Simulation summary

Task: estimate the HSE result for the inner-shell 3d5/2 electrons of Gd atoms in Gd₂Ti₂O₇ pyrochlore.
Answer: binding energy below the valence band edge 1179.96 eV

Q: What does HSE give for the inner-shell 3d5/2 electrons of Gd atoms in GdVO₄ in I4₁/amd?
A: The binding energy below the valence band edge is 1179.40 eV.